Q: What does r²SCAN give for BaIrNiCu [R3m] (-0.8% (0001) biaxial strain) (remark: without LO-TO splitting)?
A: The highest optical phonon frequency at Γ is 247 cm-1.

Task: estimate the HSE result for Zr4InN2S [P-6m2].
Answer: calculated band-gap energy 0.0 eV

Task: estimate the LDA result for ZnZr3Ti2 [P4/mmm] (constrained to the MgZr3Ti2 lattice).
Answer: density of states N(E) averaged over approximately EF ± 0.2 eV 1.302 states/eV per atom

Task: estimate the BEEF-vdW result for ordered Mg0.4Zn0.6O [Cm].
Answer: E_form -2.0 eV atom⁻¹

Q: What does PET-MAD-S 1.6 (machine-learned potential) give for Sr2Zn3Al [Cm] (remark: without LO-TO splitting)?
A: The highest optical phonon frequency at Γ is 232 cm-1.

Task: estimate the PET-OMAD-S (machine-learned potential) result for Ta4Au [I4/m] (+2% biaxial strain parallel to (110), zero out-of-plane strain) (remark: without LO-TO splitting).
Answer: highest optical phonon frequency at Γ 155 cm-1

Q: What does PET-OMat-S (machine-learned potential) give for Ta2Ti3CN4 [P-6m2]?
A: The C44 is 123.0 GPa, the νH is 0.242, the aggregate compressional wave velocity VP is 7.382 km s⁻¹, the aggregate shear-wave velocity VS is 4.304 km s⁻¹ and the elastic Debye temperature θD is 650.3 K.

Q: What does LDA give for Mg4AsPN6 [Cm]?
A: The average high-frequency dielectric constant is 4.435 and the directionally averaged long-wavelength refractive index is 2.106.

Q: What does HSE give for Sc2ZnAl3 [R-3m]?
A: The C33 is 185.5 GPa, the C44 is 66.32 GPa, the νH is 0.200, the aggregate compressional wave velocity VP is 7.012 km s⁻¹, the aggregate shear-wave velocity VS is 4.296 km s⁻¹ and the elastic Debye temperature θD is 540.8 K.

Task: estimate the PET-OMat-S (machine-learned potential) result for Ti4MoIr3 [I4/mmm].
Answer: softest optical mode frequency at q = 0 (negative if unstable) 106.6 cm-1

Q: What does GGA-PBEsol give for TaVMoS6 [P3m1]?
A: The net magnetization is 0.1 Bohr magnetons per atom.

Task: estimate the AK13 result for ZrGeO4 [I-4m2].
Answer: electron effective mass 0.66 m_e

Q: What does r2SCAN0 give for Na3Ag3Sb2 [R-3m] (+2% [0001] uniaxial strain)?
A: The mean atomic volume is 26 Å^3/atom.

Q: What does r2SCANh give for ordered Sc0.5Al0.5N [Pmmm]?
A: The calculated lowest direct band-gap energy E_dir is 1.765 eV.

Task: estimate the r²SCAN result for GeSi3 [P3m1].
Answer: lattice parameter a 3.865 Å, lattice parameter c 6.392 Å, volumetric mass density 3.150 g/cc, avg. NN distance rNN 2.369 Å, shortest Ge–neighbor distance in the first coordination shell 2.382 Å and maximum first-shell Ge–neighbour separation r_max 2.414 Å

Task: estimate the MACE-MPA-0 (machine-learned potential) result for ZrRuIr6 [P4/mmm] (remark: without LO-TO splitting).
Answer: highest optical phonon frequency at Γ 198 cm-1

Q: What does SevenNet-l3i5 (machine-learned potential) give for ordered Hg0.5Zn0.5GeBi2 [I-4]?
A: The mean atomic volume is 35 Å^3/atom.

Q: What does r²SCAN give for Ag2InF5 [Immm]?
A: The mean atomic volume is 15 Å^3/atom.

Q: What does HISS give for Ga7As6N [I-4m2]?
A: The calculated band-gap energy is 1.3 eV.

Q: What does HSE give for Ti2Co3Al [R-3m]?
A: The E_form is 0.0 eV atom⁻¹.

Task: estimate the optB86b-vdW result for BaMgIn2Ge [Imm2].
Answer: density of states N(E) averaged over approximately EF ± 0.2 eV 0.452 states/eV per atom

Task: estimate the PET-OMAD-S+D3(BJ) (machine-learned potential) result for InSe [R-3m].
Answer: mean atomic volume 27 Å^3/atom

Task: estimate the LDA result for BaB2SnO6 [R-3].
Answer: average high-frequency dielectric constant 3.212, directionally averaged long-wavelength refractive index 1.792 and double refraction (ne − no) -0.116

Task: estimate the GGA-PBEsol result for TiPdNiSn [F-43m].
Answer: mean atomic volume 15 Å^3/atom